First-principles data

Calculations on a surface Co atom (bonded to 9 Co, and to O of the adsorbate; 0.2 Å above the adsorbate-free surface's top heavy atom) beside intact adsorbed iPrOH on bare Co(0001) (coverage 1.19 per nm²) with r²SCAN ΔSCF on r²SCAN+rVV10 geometries (remark: its calibration, in a metal, may not carry over; about the mean of a spin-split line) yield a core-level Co 2p3/2 binding energy (from the Fermi level, calibrated to one measured line) of 778.31 eV.